Computed values

AgI [I4/mmm], Se substituting for I, under -0.8% of biaxial strain in the (001) plane, 1 in 16 by GGA-PBEsol → a-axis lattice constant 4.198 Å, c 5.960 Å, average distance from the dopant site to its 6 nearest neighbors 2.729 Å, relative change in mean atomic volume -1.124 %